According to r2SCAN with HSE06 band edges, Ni on Hf's site in monoclinic HfO2 (P21/c) (remark: this method missed its lab check) has a highest stable charge of 2 e.
At the RPBE on rescaled r2SCAN geometries level, a free-standing 0.76 nm diameter [100] nanowire of W (Im-3m) (9 atoms per repeat) (remark: this method missed its lab check on elements' work functions) shows a work function of 4.15 eV.
At the HSE06 on r2SCAN geometries level, a Zn atom (bonded to 4 O; to 5 O without the defect; 2.32 Å from the defect) at an O vacancy (charge +2; the missing O was bonded to 2 Ga and 2 Zn; nearest metals Ga at 2.1 Å, Zn at 2.2 Å, Zn at 2.3 Å, Ga at 2.3 Å and In at 3.4 Å) in amorphous phase of InGaZnO4 (3 K/ps quench) (remark: such values missed their lab check; a learned potential made the glass; the sign means little, as η is near 1) shows a quadrupole coupling C_Q of ⁶⁷Zn of -17.2 MHz.
At the r2SCAN+rVV10 level, W cluster with 6 atoms on Ru(0001) (lowest-energy non-flat-lying structure) shows a shortest W-W distance within the cluster of 2.43 Å, a shortest distance to a surface Ru atom of 2.37 Å, a net Bader charge on the cluster of 1.73 e, a net Hirshfeld spin moment on the cluster of 0.0 μB and an adhesion energy against the free cluster frozen in this shape (positive if bound) of 21.18 eV.
At the PBE0-D3(BJ)//ωB97X-D3(BJ) level, gaseous AsFCl (name: chlorofluoroarsenic) (remark: not checked against measurements) shows a vertical ionization energy of 9.02 eV, an adiabatic ionization energy of 8.87 eV, a vertical electron affinity of 1.17 eV, an adiabatic electron affinity of 1.38 eV and an anion vertical detachment energy of 1.55 eV.
According to transition-state theory on optB88-vdW//r2SCAN+rVV10, the reaction CoCp2 → Co(C5H5)* + C5H5* (CoCp2 = bis(cyclopentadienyl)cobalt) at a full inhibitor layer of aniline (bound by aniline → C6H6N* + ½ H2; 2.0 per nm²), less one molecule per cell, on bare Co(0001) (1.47 nm² cell, gas at 10 Pa) (remark: not checked against measurements; from a constrained structure, not a true saddle; with estimated vibrations) has a Arrhenius activation energy of the reaction from the adsorbed state (250 °C) of 0.71 eV, a log10 of the rate constant of the reaction from the adsorbed state in s⁻¹ (250 °C) of 4.4, a log10 of the reverse rate constant in s⁻¹ (250 °C) of -3.9 and a log10 of the reaction probability per collision (250 °C) of -1.8.
At the PBEsol ΔSCF on r2SCAN+rVV10 geometries level, a surface Si atom (bonded to 3 Co and 2 Si, and to O of the adsorbate; 0.1 Å below the adsorbate-free surface's top heavy atom) beside intact adsorbed W(CO)6 on bare CoSi2(111), ending in a Si-Co-Si trilayer (coverage 0.91 per nm²) (remark: its lab check passed, but had no case like this; partly dissociated, with a bond stretched by over 18%; at best metastable, as a reacted form is lower) shows a core-level Si 2p3/2 binding energy (from the Fermi level, calibrated to one measured line) of 99.80 eV and a core-level Si 2p3/2 binding-energy shift (relative to the substrate's own line) of 0.23 eV.
According to ωB97M-V//r2SCAN+rVV10, the reaction Hf* + F* + HBr(g) → HfBr* + HF(g) at the added Hf atom (originally bonded to 6 F) on HfF4(100) with a single HfF4 unit added (A = 1.52 nm² per surface cell) (remark: not checked against measurements) has a reaction energy of the ligand's uptake of 0.25 eV.